{"compound": "NaK2I2Br", "space_group": "Immm, #71", "method": "vdW-DF", "electron band mass [m_0]": 0.35}
{"compound": "Sr2CdPAs", "space_group": "P21/m", "method": "r2SCAN", "electron band mass [m_0]": 0.36}
{"compound": "ordered Rb0.6Li0.4I", "space_group": "Immm, #71", "method": "r2SCAN+D3(BJ)-ATM", "electron band mass [m_0]": 0.31}
{"compound": "Rb2Mg2AsSb", "space_group": "P4mm", "method": "optPBE-vdW", "electron band mass [m_0]": 0.13}
{"compound": "BiBa4SbO8", "space_group": "Cmmm, #65", "method": "r2SCAN+D3(BJ)", "electron band mass [m_0]": 0.51}
{"compound": "LaAlSe2", "space_group": "P21", "method": "rMS-RPBEl", "electron band mass [m_0]": 0.52}
{"compound": "InZnMoF6", "space_group": "P312, #149", "method": "HISS", "electron band mass [m_0]": 0.89}
{"compound": "ZnLi2SiTe4", "space_group": "I-42m, #121", "method": "BLYP+D3(BJ)-ATM", "electron band mass [m_0]": 0.22}
{"compound": "ordered Na0.5Rb0.5TaS2", "space_group": "P-3m1, #164", "method": "TPSS", "remark": "doubtful", "electron band mass [m_0]": 0.89}
{"compound": "Sb2O2Se", "space_group": "I4/mmm", "method": "HSE06", "electron band mass [m_0]": 0.20}
{"compound": "BiNbK2O6", "space_group": "Fm-3m, #225", "method": "vdW-DF3-opt1", "electron band mass [m_0]": 0.25}
{"compound": "Sn3NO4F3", "space_group": "R3, #146", "method": "LDA", "electron band mass [m_0]": 1.68}
{"compound": "SrCs2Cl4", "space_group": "I4/mmm, #139", "method": "PBEsol", "electron band mass [m_0]": 0.42}
{"compound": "WLuN3", "space_group": "P21/m, #11", "method": "HSE06", "electron band mass [m_0]": 0.45}
{"compound": "Cu2SbNS8", "space_group": "C2", "method": "HSE06+D3(BJ)", "electron band mass [m_0]": 1.64}
{"compound": "LiNbO3-type MgTiO3", "space_group": "R3c", "method": "r2SCAN", "remark": "doubtful", "electron band mass [m_0]": 1.87}
{"compound": "ordered YNaSTe0.5Se0.5", "space_group": "Amm2, #38", "method": "r2SCAN+D3(BJ)", "electron band mass [m_0]": 0.41}
{"compound": "LaAgCdAs2", "space_group": "P3m1", "method": "SCAN+rVV10", "electron band mass [m_0]": 0.14}
{"compound": "AuLiCuPSe4", "space_group": "I-4", "method": "r2SCAN+SOC", "electron band mass [m_0]": 0.14}
{"compound": "Sc2Zn2MgO6", "space_group": "R3m, #160", "method": "PBEsol+U", "electron band mass [m_0]": 0.78}
{"compound": "GaAg2BSe2S2", "space_group": "C2, #5", "method": "mBEEF", "electron band mass [m_0]": 0.18}
{"compound": "CuNa2AsS4", "space_group": "I-42m, #121", "method": "TASK", "electron band mass [m_0]": 0.65}
{"compound": "SnCdZnMgSe4", "space_group": "I-4, #82", "method": "LDA", "electron band mass [m_0]": 0.53}
{"compound": "Ca4PBiCl2", "space_group": "P2/m, #10", "method": "r2SCAN", "electron band mass [m_0]": 0.41}
{"compound": "Al7P2AsSb4", "space_group": "R3m, #160", "method": "mBEEF", "electron band mass [m_0]": 0.18}
{"compound": "SnNaAs", "space_group": "R3m, #160", "method": "rMS-RPBEl", "remark": "doubtful: the cell isn't fully relaxed", "electron band mass [m_0]": 0.28}
{"compound": "ordered Ca2Ta0.5Nb0.5N3", "space_group": "C2, #5", "method": "mBEEF", "remark": "doubtful: this method may have relaxed the cell to another structure than the given one", "electron band mass [m_0]": 0.69}
{"compound": "BeCd4SeTe4", "space_group": "R3m, #160", "method": "r2SCAN", "electron band mass [m_0]": 0.13}
{"compound": "ordered In0.6Ga0.2Al0.2As0.4Sb0.6", "space_group": "Cm, #8", "method": "r2SCAN+rVV10", "electron band mass [m_0]": 0.03}
{"compound": "HgZnSe2", "space_group": "Pna21", "method": "r2SCAN", "electron band mass [m_0]": 0.05}
{"compound": "SnGe7Si4", "space_group": "P1", "method": "PBEsol", "remark": "doubtful: the gap is so narrow that the bands may be inverted", "electron band mass [m_0]": 0.07}
{"compound": "RbLiMgSe2", "space_group": "I-4m2", "method": "LDA", "electron band mass [m_0]": 0.22}